Calculated properties

compound, symmetry, system, method, result, measured
tetragonal Hg₄S₃Te, "I4̄2m, tetragonal", biaxially strained by +1.2% in the (001) plane, DFT (PBEsol), lattice parameter a 6.121 Å; lattice parameter c 23.68 Å; ρ 7.683 g/cm^3; avg. NN distance r_NN 2.589 Å; shortest Te–X distance (X in the first shell) 2.762 Å; longest center-to-vertex distance in the Te coordination polyhedron 2.795 Å, -
fcc Al, -, -, DFT (PBEsol), mean density of states in a window of roughly ±0.2 eV centred on E_F 0.383 states/eV per atom; average Fermi velocity 14.96 10⁵ m/s; shear modulus (VRH average) 34.97 GPa; VRH-averaged elastic modulus E 91.92 GPa; elastic constant C11 121.9 GPa; elastic constant C12 62.90 GPa, "shear modulus = 26.1 GPa (293 K), Young's modulus = 70.6 GPa (99.5% purity), C11 = 106.75 GPa (single crystal, 298 K), C12 = 61.3 GPa (cubic, single crystal, 298 K)"
monoclinic Ga₈P₇Sb, "Cm, monoclinic", -, GFN1-xTB (tight binding), atomic volume 23.2 Å^3/atom, -
Sn2PbSi, R3m, -, DFT (PBE), mean density of states in a window of roughly ±0.2 eV centred on E_F 0.145 states/eV per atom, -
rhombohedral Co₃RuSi₈, "R3̄m, rhombohedral", biaxially strained by +2.4% in the (0001) plane, GFN1-xTB (tight binding), atomic volume 14.6 Å^3/atom, -
3C-CGe, -, -, GW (G0W0@LDA), theoretical E_g (direct) 4.316 eV, -
PtSnNb2Se8, P3m1, on the lattice of PtSnV2Se8, HSE06 hybrid DFT, theoretical VBM–CBM gap 0.00 eV, -
trigonal Hg₃MgS₂Te₂, "P3m1, trigonal", -, DFT (PBE), atomic volume 30.7 Å^3/atom, -
hexagonal NiPt, "P6̄m2, hexagonal", -, DFT (PBE), magnetization M 0.53 μB/atom, "NiPt (disordered, Fm-3m): saturation moment per atom = 0.25 μB (disordered, vibrating sample magnetometer)"
orthorhombic K₃Nb₂O₉Ta, "Cmmm, orthorhombic", -, MACE-MPA-0 (machine-learned potential), lowest optical-branch frequency at the BZ center (negative for an imaginary mode) -191.9 1/cm, -
GeBi2Te4, -, sheet, HSE06@PBE, theoretical VBM–CBM gap 1.38 eV, -
tetragonal Ge₂HfO₈Zr, "I4̄m2, tetragonal", -, r2SCAN meta-GGA, theoretical E_g (direct) 5.096 eV, -
TaWTe8, P422, -1% uniaxial strain along [001], DFT (PBE), lattice parameter a 6.627 Å; lattice parameter c 6.802 Å; ρ 7.703 g/cm^3; avg. NN distance r_NN 2.845 Å; shortest Ta–X distance (X in the first shell) 2.885 Å; longest center-to-vertex distance in the Ta coordination polyhedron 2.885 Å, -
cubic IrSn₂, "Fm3̄m, cubic", -, DFT (PBEsol), lowest optical-branch frequency at the BZ center (negative for an imaginary mode) 145.9 1/cm, -
In6PAs3Sb2, Pmm2, -, DFT-LDA, incompressibility 56 GPa, -
orthorhombic O₈Si₂SnTi, "Pmmn, orthorhombic", -, r2SCAN meta-GGA, CBM effective mass 1.78 mₑ, -